{"formula": "reaction Ru(Me-amd)2(CO)2* + H* → Ru(Me-amd)(CO)2* + HMe-amd* on Ru(0001)", "case": "HMe-amd: N,N'-dimethylacetamidine, Me-amd: N,N'-dimethylacetamidinate", "xc": "harmonic transition-state theory on RPBE//rev-vdW-DF2", "remark": "the saddle is only one stage's, and another may be higher; DFT didn't follow the whole path", "log10 of the forward rate constant in s⁻¹ at 200 °C, per site at unit coverages": 8.0, "log10 of the forward rate constant in s⁻¹ at 300 °C, per site at unit coverages": 9.1, "log10 of the forward rate constant in s⁻¹ at 400 °C, per site at unit coverages": 9.8, "300 °C reverse rate constant per site at unit coverages, log10(k/s⁻¹)": 3.3}
{"formula": "N2* → 2 N* on Mo(321)", "xc": "harmonic transition-state theory on RPBE//rev-vdW-DF2", "log10 of the forward rate coefficient in s⁻¹ at 200 °C": 10.9, "log10 of the forward rate coefficient in s⁻¹ at 300 °C": 11.3, "log10 of the forward rate coefficient in s⁻¹ at 400 °C": 11.6, "300 °C reverse rate constant per site at unit coverages, log10(k/s⁻¹)": -3.2, "log10 of the reaction probability per gas-surface collision at 300 °C": 0.0}
{"formula": "formation of SiN(C(CH3)(NCH(CH3)2))(CH(CH3)2)* and Cl* from SiClN(C(CH3)(NCH(CH3)2))(CH(CH3)2)* on the CoSi2(111) surface terminated by Si atoms", "xc": "harmonic transition-state theory on rev-vdW-DF2", "remark": "this method missed its lab check on barriers; the saddle is mainly another motion than the bond's breaking", "log10 of the forward rate coefficient in s⁻¹ at 200 °C": 4.1, "log10 of the forward rate coefficient in s⁻¹ at 300 °C": 5.6, "log10 of the forward rate coefficient in s⁻¹ at 400 °C": 6.6, "300 °C reverse rate constant per site at unit coverages, log10(k/s⁻¹)": 4.0}
{"formula": "step in which adsorbed CH3NC(CH3)NCH2 and adsorbed O react to give adsorbed CH3NC(CH3)NCH and adsorbed OH on Ni(111)", "xc": "harmonic transition-state theory on optB88-vdW//rev-vdW-DF2", "remark": "the same calculation in rev-vdW-DF2 missed its lab check on barriers", "log10 of the forward rate constant in s⁻¹ at 200 °C, per site at unit coverages": 0.8, "log10 of the forward rate constant in s⁻¹ at 300 °C, per site at unit coverages": 3.0, "log10 of the forward rate constant in s⁻¹ at 400 °C, per site at unit coverages": 4.6, "300 °C reverse rate constant per site at unit coverages, log10(k/s⁻¹)": 4.0}
{"formula": "the reaction Ir(EtCp)(cod)* → Ir(cod)* + (EtCp)* on Ir(111) precovered with 0.6 (EtCp) per nm²", "case": "1.61 nm² cell, cod: 1,5-cyclooctadiene", "xc": "harmonic transition-state theory on r²SCAN+rVV10//rev-vdW-DF2", "remark": "the same calculation in rev-vdW-DF2 missed its lab check on clean surfaces' barriers; a lower path, on which other bonds change too, may exist; the saddle is mainly another motion than the bond's breaking; may be too fast, as any rise to the separated fragments isn't counted", "log10 of the forward rate coefficient in s⁻¹ at 200 °C": 0.7, "log10 of the forward rate coefficient in s⁻¹ at 300 °C": 2.8, "log10 of the forward rate coefficient in s⁻¹ at 400 °C": 4.4}
{"formula": "reaction Rh(acac)3* + H* → Rh(acac)2* + Hacac* on Rh(111) precovered with 7.6 H per nm²", "case": "1.57 nm² cell, Hacac: acetylacetone (enol), acac: acetylacetonate", "xc": "harmonic transition-state theory on rev-vdW-DF2", "remark": "this method missed its lab check on clean surfaces' barriers; the barrier may be too high, as the path starts above the reactants' lowest state; DFT didn't follow the whole path; may be too fast, as any rise to the separated fragments isn't counted", "log10 of the forward rate constant in s⁻¹ at 200 °C, per site at unit coverages": -5.2, "log10 of the forward rate constant in s⁻¹ at 300 °C, per site at unit coverages": -1.6, "log10 of the forward rate constant in s⁻¹ at 400 °C, per site at unit coverages": 0.9}
{"formula": "the reaction SiHI2* → SiHI* + I* on Si-terminated TiSi(210) (axes b < c < a)", "xc": "harmonic transition-state theory on optB88-vdW//rev-vdW-DF2", "remark": "the same calculation in rev-vdW-DF2 missed its lab check on barriers; a bond is so stretched that an adsorbate may be little more than its pieces; the path may not begin at the reactant's pose", "log10 of the forward rate coefficient in s⁻¹ at 200 °C": 11.3, "log10 of the forward rate coefficient in s⁻¹ at 300 °C": 11.6, "log10 of the forward rate coefficient in s⁻¹ at 400 °C": 11.8}